Simulation summary

Q: What does TPSS give for delafossite CuInO2 (R-3m, No. 166)?
A: The electron band mass is 0.49 mₑ.

Task: estimate the PBE+D3(BJ) result for ordered AlAs0.5Sb0.5 (P-4m2, No. 115) (biaxially strained by -0.75% in the (001) plane).
Answer: electron band mass 0.14 mₑ

Q: What does WC give for beta-cristobalite SiO2 (I-42d, No. 122) (-1% strain applied along the [001] axis)?
A: The electron band mass is 0.56 mₑ.
When SiO2 (amorphous) is measured, the electron mass is 0.5 m_e (film, tunnelling effective mass, thermally grown thin oxide, Fowler-Nordheim tunnelling).

Task: estimate the PBE+D3 result for 2H-SnS2 (P-3m1) (-1% biaxial strain in the (0001) plane).
Answer: electron band mass 0.39 mₑ

Task: estimate the GGA-PBEsol result for Ga2YN3 (P3m1).
Answer: electron band mass 0.16 mₑ

Task: estimate the GGA-PBEsol result for Ca4SeO3 (Pm-3m).
Answer: electron band mass 0.47 mₑ

Q: What does GGA-PBEsol give for RbS3Cl (R3m, No. 160) (remark: doubtful)?
A: The electron band mass is 2.11 mₑ.

Task: estimate the PBE+D3 result for antifluorite K2Te (biaxially strained by -2% in the (001) plane).
Answer: electron band mass 0.30 mₑ